First-principles data

r2SCAN gives the (210) surface of cubic yttrium zinc nitride Y3ZnN (space group Pm-3m) a specific surface energy of 1.35 J m-2.

r2SCAN gives the (221) surface of PaIr3 (space group Pm-3m) a specific surface energy of 2.55 J m-2.

r2SCAN predicts that the (110) surface of cubic iron gallium boride Fe6Ga2B (space group Fm-3m) has a specific surface energy of 2.04 J m-2.

r2SCAN gives the (211) surface of cubic gadolinium ruthenate (space group Fd-3m) (remark: may be polar) a specific surface energy of 1.67 J m-2.

r2SCAN gives the (100) surface of brezinaite (Cr3S4) (space group C2/m) a specific surface energy of 0.55 J m-2.

r2SCAN predicts that the (310) surface of Zn2SiO4-III (space group Pnma) has a specific surface energy of 0.91 J m-2.

r2SCAN+rVV10 gives the (110) surface of cubic CdIn2Se2S2 (space group F-43m) (remark: may be polar) a specific surface energy of 0.61 J m-2.

r2SCAN+rVV10 gives the (001) surface of tetragonal potassium lithium telluride KLiTe (space group P4/nmm) a specific surface energy of 0.23 J m-2.

r2SCAN predicts that the (01-12) surface of rhombohedral barium mercury oxide BaHgO2 (space group R-3m) has a specific surface energy of 0.30 J m-2.

r2SCAN predicts that the (110) surface of tetragonal intermetallic Ta5Re3 (space group P4/mmm) has a specific surface energy of 3.28 J m-2.

r2SCAN+rVV10 gives the (02-21) surface of TiW7 (space group R-3m) a specific surface energy of 4.09 J m-2.

r2SCAN+D4 predicts that the (100) surface of monoclinic W2O3I4 (space group C2/m) has a specific surface energy of 0.11 J m-2.

PBEsol gives the (210) surface of Zr5AlSn2 (space group I4/mcm) a specific surface energy of 1.82 J m-2.

r2SCAN gives the (10-12) surface of hexagonal In2BP3O12 (space group P63/m) a specific surface energy of 0.95 J m-2.

r2SCAN predicts that the (0001) surface of trigonal Sn2Sb2Se5 (space group P-3m1) has a specific surface energy of 0.04 J m-2.

r2SCAN predicts that the (21-31) surface of hexagonal intermetallic YRh5 (space group P6/mmm) has a specific surface energy of 2.00 J m-2.

r2SCAN predicts that the (310) surface of orthorhombic gallium aluminum nitride GaAl2N3 (space group Cmc21) has a specific surface energy of 2.22 J m-2.

r2SCAN predicts that the (310) surface of cubic ordered Mg0.75Zn0.25O (space group Pm-3m) has a specific surface energy of 1.48 J m-2.

r2SCAN+rVV10 gives the (01-12) surface of rhombohedral Ag3SbTe3 (space group R-3) (remark: perhaps lowered by a distortion) a specific surface energy of 0.37 J m-2.

r2SCAN gives the (10-11) surface of Chevrel-phase Mo3Te4 a specific surface energy of 0.27 J m-2.

r2SCAN gives the (211) surface of Nb3Al2C (space group P4132) a specific surface energy of 2.53 J m-2.

r2SCAN predicts that the (2-1-12) surface of MoAlSi (space group P3212) has a specific surface energy of 2.35 J m-2.

r2SCAN gives the (102) surface of Cd3ZnSe4 (space group I-42m) a specific surface energy of 0.38 J m-2.

r2SCAN gives the (010) surface of ZrTi2O (space group Cmmm) a specific surface energy of 2.36 J m-2.